{"compound": "[Pb(NO₃)₂(H₂O)₂] in water", "system": "square pyramidal, singlet, ligand bound by 3 O; ligand, in any protonation state: nitrate", "method": "B3LYP-D4/C-PCM with 12 explicit outer waters", "average Pb–O bond distance to the ligand [angstrom]": 2.734, "mean Pb–O(aqua) distance [angstrom]": 2.511, "number of H-bonds donated to outer-shell waters": 4, "number of hydrogen bonds accepted from outer-sphere water molecules": 6}
{"compound": "[Pb(HO₂)(OH)(H₂O)₂] in water", "system": "seesaw, singlet, ligand bound by 1 O, protonated at O; ligand, in any protonation state: peroxide", "method": "B3LYP-D4/C-PCM with 12 explicit outer waters", "average Pb–O bond distance to the ligand [angstrom]": 2.368, "⟨r(Pb–OOH)⟩ [angstrom]": 2.304, "mean Pb–O(aqua) distance [angstrom]": 2.635, "number of H-bonds donated to outer-shell waters": 5, "number of hydrogen bonds accepted from outer-sphere water molecules": 7}